Calculated properties

crystal & system & functional & remark & result \\
\hline
[TiF5(H2O)]²⁻(aq) + F⁻(aq) ⇌ [TiF6]³⁻(aq) + H2O & - & PBE0-D3(BJ)/SMD//B3LYP-D4 with no outer waters & the same calculation in ωB97M-V/SMD missed its lab check; the method's mean absolute error on like measurements is 8.8 log units & log10 of the binding constant at 25 °C 5.9 \\
bare monoclinic HfO2(-111) & band of the antisymmetric C-H stretch of CH3 bonded to N (the higher in wavenumber of 2 such; one mode per cell) at the reacting site after the step SiMe3(NMe2) → SiMe3* + NMe2*, 1.3 nm² cell & DFT (PBEsol) & the product may have lower forms & mean length of the stretching bonds 1.105 Å \\